Simulation summary

crystal  symmetry  case  method  remark  result
monoclinic Sr4RhAg2  C2/m, No. 12  -  MACE-MPA-0 (machine-learned potential)  -  cell volume per atom 34.3 Å^3/atom
orthorhombic InBiO4(010) slab  Cmmm, No. 65  film thickness 10.6 Å  HISS  -  calculated smallest direct gap 2.132 eV
CaMgAu2  -  thin (10-10)-oriented layer, thickness t ≈ 9 Å (ordered-cell indices), Zn substitution at the outermost Au sites  HSEsol  -  electron work function 3.45 eV
monoclinic In4TeSe2S  P2/m, No. 10  -  HSE06+D3  -  density 5.209 g/cm3; ⟨dNN⟩ 2.623 Å; lattice parameter along the a axis 7.016 Å; lattice parameter b 4.067 Å; lattice parameter c 17.36 Å; interaxial angle β in the conventional cell 90.81 degrees
tetragonal MgPd4In3  I4/mmm, No. 139  -  r2SCAN  -  lattice parameter along the a axis 4.611 Å; lattice parameter c 12.81 Å
TiNi3Si4  Pm  -  mBEEF  -  DOS near EF (about ±0.4 eV) 0.491 states/eV per atom
Ti3TaNb  C2/m  -  HISS  -  calculated bandgap 0.00 eV
Ca3Ni2Ga3  P21/m  Sc substituting for Ca (9-fold site), 1 in 12  WC  -  DOS near EF (about ±0.4 eV) 0.667 states/eV per atom
orthorhombic Hf4CN(010) slab  Cmmm, No. 65  film thickness 11.3 Å  LDA  -  DOS near EF (about ±0.2 eV) 0.750 states/eV per atom
rhombohedral Ga7AlAs7Sb  R3m, No. 160  neutral vacant gallium site (Va_Ga) (site 4 of 7), 48-atom cell, chemical potentials of the pure elements  PBEsol  -  ΔEf 3.11 eV
CuRu5Pt2Zn2  C2  -  PET-OMAD-S (machine-learned potential)  -  enthalpy of formation 0.09 eV per atom
monoclinic MgPbSe2  C2/m, No. 12  bromine dopant on a selenium site (Br_Se) (next to 3 Mg and 3 Pb), 1 out of 16  vdW-DF3-opt1  -  calculated largest gap near EF 0.725 eV; calculated energy separation between the highest filled and lowest empty states 0.000 eV
tetragonal AgTeCl2F4  I4/mmm, No. 139  -  HSE06  doubtful: it includes the strain energy of another functional's geometry  enthalpy of formation -1.34 eV per atom
cubic CoFe(110) slab  Pm-3m, No. 221  film thickness 9.9 Å  TM  -  net spin moment 2.27 μB per atom
Rb2HgGeSe4  -  thin (001)-oriented layer, thickness t ≈ 14 Å (ordered-cell indices), S substitution at the outermost Se sites  r2SCAN  -  electron work function 5.41 eV
orthorhombic Sr2CdSb2  Cmc21, No. 36  -  PBEsol  -  calculated bandgap 0.59 eV
orthorhombic Hf2B3C  Imm2, No. 44  -  MACE-MPA-0 (machine-learned potential)  -  bulk modulus 239 GPa
triclinic AgGaBr2I2  P1, No. 1  neutral helium at an interstitial site (He_i), 30-site supercell  r2SCAN  -  largest atomic shift in the host crystal 0.265 Å
tetragonal Sr4Ag4TeS3Br4  I4mm, No. 107  -  PBEsol  -  hole effective mass mh* harmonically averaged over directions 0.584 mₑ
rhombohedral InSbSnS  R3m, No. 160  gallium dopant on an indium site (Ga_In), 1 out of 8  HSE06  -  calculated energy separation between the highest filled and lowest empty states 0.064 eV
rhombohedral ZnAl4As4Se(11-20) slab  R3m, No. 160  film thickness 8.0 Å  vdW-DF3-opt2  -  IP 5.57 eV
trigonal Ta2W3Mo4  P-3m1, No. 164  -  PET-OMat-S (machine-learned potential)  -  elastic stiffness coefficient c44 122.9 GPa; Voigt-Reuss-Hill Poisson ratio ν_VRH 0.309; longitudinal sound velocity vl (polycrystalline) 5.259 km/s; transverse elastic wave velocity in the polycrystal 2.765 km/s; Debye temperature derived from elastic moduli 362.6 K
hexagonal Al6Sb5As  P-62m, No. 189  -  MACE-MPA-0 (machine-learned potential)  -  cell volume per atom 22.7 Å^3/atom
tetragonal RuFe2Al3(110) slab  P4/mmm, No. 123  film thickness 4.1 Å  r2SCAN  -  net spin moment 0.86 μB per atom
VNb2TaO8  Imm2  (010) surface, 3.4 Å film  PBEsol  not the ground state  electron work function 5.41 eV
Hf3N  P6322  (11-20) surface, 5.5 Å film  HSE06  doubtful: it includes the strain energy of another functional's geometry  γ_surf 2.74 J m-2
hexagonal TaWMo2Co12  P-6m2, No. 187  vanadium dopant on a molybdenum site, 1 out of 6  r2SCAN  doubtful  substitution energy -0.65 eV
orthorhombic Ga4N3P  Pmn21, No. 31  neutral lithium at an interstitial site (Li_i), 32-atom cell, chemical potentials of the pure elements  PET-OMat-S (machine-learned potential)  -  ΔEf 0.37 eV
Mg3Zn5Se4Te4  Pm  Br substituting for Te (site 3 of 4), 1 in 8  PBEsol  -  substitution energy 0.55 eV
monoclinic InGa3Al2P6(100) slab  C2, No. 5  film thickness 5.9 Å  r2SCAN  -  γ_surf 1.00 J m-2
rhombohedral Sr5Ca3Ni2S12  R32, No. 155  -  LDA  doubtful: it includes the strain energy of another functional's geometry  formation energy referenced to the R-3c phases of Ca4NiS6 and Sr4NiS6 21.61 meV atom⁻¹
tetragonal AcZn2VN4  I-42m, No. 121  -  PBEsol  -  lowest zone-center optical phonon frequency (negative if imaginary) 134.7 1/cm